With rev-vdW-DF2, we obtain for adsorbed CH3CH2CH on ε-TaN(10-11) (N termination) a shortest bond from adsorbate C to surface Ta of 2.15 Å, a shortest bond from adsorbate H to surface Ta of 2.10 Å, a longest C-H bond length within the adsorbate of 1.15 Å and a longest C-C bond length within the adsorbate of 1.54 Å.